{"compound": "Si2=N• dangling bond near the Si3N4/Si(001) interface", "system": "1.6 Å into the amorphous Si3N4 from interface 1, total charge +1, reaction: among the atoms of N-H + H on an anion, a step that breaks Si-Si, N-H and N-H and forms Si-N, Si-H and N-H", "method": "HSE", "remark": "one path at one site in one model; a more direct path may be much lower; more than one step, with one saddle converged; not checked against measurements", "activation energy of the forward reaction [eV]": 3.86, "energy of the transition state relative to the final state [eV]": 4.36}
{"compound": "ordinary Al–O bond in the vicinity of the interface of amorphous Al2O3 on amorphous In3GaZn2O8", "system": "0.0 Å into the amorphous Al2O3 from interface 1, total charge 0, reaction: among the atoms of Al-O + HF, a step that breaks Zn-O, Zn-O, O-H, O-Al and Al-O and forms Ga-O, Zn-O, Zn-O, Zn-O, O-H and Al-O", "method": "r²SCAN", "remark": "one path at one site in one model; a more direct path may be much lower; may include a change elsewhere in the stack; not checked against measurements", "activation energy of the forward reaction [eV]": 0.60, "energy of the transition state relative to the final state [eV]": 0.80}
{"compound": "Si dangling bond (Si₂O back-bonds) near the interface of SiO2 with Si0.75Ge0.25(001) strained to the Si lattice", "system": "0.7 Å into the Si0.75Ge0.25 from interface 2, total charge +1, reaction: among the atoms of Si-H + H on an anion, a step that breaks O-H and forms H-H", "method": "HISS", "remark": "one path at one site in one model; a more direct path may be much lower; the H2 is bound to the site; the same calculation in HSE06 missed its lab check", "activation energy of the forward reaction [eV]": 0.26, "energy of the transition state relative to the final state [eV]": 0.08}
{"compound": "O vacancy near the SiO2/Si(001) interface (model 2)", "system": "1.4 Å into the Si from interface 1, total charge 0, reaction: Si-Si + NH3 → Si-NH2 + H-Si", "method": "r²SCAN+rVV10", "remark": "one path at one site in one model; the bonds that change differ from those named; may include a change elsewhere in the stack; not checked against measurements", "activation energy of the forward reaction [eV]": 1.16, "energy of the transition state relative to the final state [eV]": 0.81, "reaction energy (negative = exothermic) [eV]": 0.35}
{"compound": "Si dangling orbital (•Si≡Ge2Si) in the near-interface region of HfO2/SiO2 on (001)-oriented Si0.75Ge0.25 strained to the Si lattice", "system": "0.6 Å into the Si0.75Ge0.25 from interface 4, the lower (001) face of Si0.75Ge0.25 against SiO2, total charge 0, reaction: Si• + H2O → Si-OH + H", "method": "r²SCAN+rVV10", "remark": "one path at one site in one model; the released atom ends up bonded, not free; may include a change elsewhere in the stack; not checked against measurements", "activation energy of the forward reaction [eV]": 1.12, "energy of the transition state relative to the final state [eV]": 1.21, "reaction energy (negative = exothermic) [eV]": -0.09}
{"compound": "ordinary Al–O bond in the vicinity of the interface of amorphous Al2O3 on amorphous InGaZnO4", "system": "0.8 Å into the amorphous Al2O3 from interface 2, total charge 0, reaction: Al-O + H2 → Al-H + H-O", "method": "HISS", "remark": "one path at one site in one model; not checked against measurements", "activation energy of the forward reaction [eV]": 0.69}
{"compound": "In DB (neighbors: 2 As, 1 O) near the HfO2/InAs(001) interface (In-terminated InAs)", "system": "0.3 Å into the InAs from interface 1, the upper cation-terminated (001) face of InAs against HfO2, total charge +1, reaction: In-H + H in a bond of the channel → bare In + H2", "method": "HISS", "remark": "one path at one site in one model; the bonds that change differ from those named; not checked against measurements", "activation energy of the forward reaction [eV]": 0.93, "energy of the transition state relative to the final state [eV]": 0.91, "reaction energy (negative = exothermic) [eV]": 0.02}
{"compound": "near-interface O vacancy in Si4O5N2/Si(001)", "system": "4.7 Å into the amorphous Si4O5N2 from interface 1, total charge +1, reaction: among the atoms of Si-H-Si, a step that breaks Si-H and forms N-H", "method": "r²SCAN", "remark": "one path at one site in one model; a more direct path may be much lower; not checked against measurements", "activation energy of the forward reaction [eV]": 2.87}
{"compound": "a Si dangling bond (backed by three C) near the interface of SiO2 on the polar faces of 4H-SiC", "system": "0.8 Å into the 4H-SiC from interface 1, the Si face, (0001), of 4H-SiC against SiO2, total charge 0, reaction: Si• + HF → Si-F + H", "method": "r²SCAN+rVV10", "remark": "one path at one site in one model; the released atom ends up bonded, not free; more than one step, with one saddle converged; not checked against measurements", "activation energy of the forward reaction [eV]": 1.13, "energy of the transition state relative to the final state [eV]": 2.91}
{"compound": "a regular O atom near the interface of amorphous Al2O3 on amorphous InGa3Zn2O8", "system": "1.9 Å into the amorphous Al2O3 from interface 1, total charge +1, reaction: O-H → H on another O, sought towards the channel's middle", "method": "HISS", "remark": "one path at one site in one model; may include a change elsewhere in the stack; not checked against measurements", "activation energy of the forward reaction [eV]": 1.08, "energy of the transition state relative to the final state [eV]": 0.67, "reaction energy (negative = exothermic) [eV]": 0.41}
{"compound": "an O vacancy near the interface of amorphous SiO2 on amorphous InGaZnO4 (model 2)", "system": "5.4 Å into the amorphous SiO2 from interface 1, total charge 0, reaction: Si-Si + a free H atom → Si• + H-Si, or a bridge of H", "method": "RPBE", "remark": "one path at one site in one model; the start was held apart, and is no minimum; a doubtful saddle; no saddle lies above both ends; not checked against measurements", "activation energy of the forward reaction [eV]": 0.00}
{"compound": "N dangling bond bonded to three Ga, close to the interface of Si3N4 on polar GaN faces", "system": "0.9 Å into the GaN from interface 2, the N face, (000-1), of GaN against Si3N4, total charge 0, reaction: N-H → bare N + H on a nearby anion", "method": "HSE", "remark": "one path at one site in one model; not checked against measurements", "activation energy of the forward reaction [eV]": 0.49, "energy of the transition state relative to the final state [eV]": 0.34, "reaction energy (negative = exothermic) [eV]": 0.14}